DFT results

revPBE predicts that monoclinic Ni4GeSi3 (Pm) has a N(E) within ~0.2 eV of EF of 0.279 states/eV per atom.